Within PET-OMat-S (machine-learned potential), Al1 Cr2 Mo1 [No. 225] is found to have a bulk modulus B_0 of 152 GPa.
Pt1 Rh1 V1 W1 [No. 47] was studied in GAM, where its bulk modulus B_0 equals 253 GPa.
Ag1 Sc1 Se4 Si1 [No. 82] was studied in PET-MAD-S 1.6 (machine-learned potential), where its bulk modulus B_0 equals 31 GPa.
Within MACE-MPA-0 (machine-learned potential), Al1 O6 Sc1 Zn3 [No. 160] is found to have a bulk modulus B_0 of 158 GPa.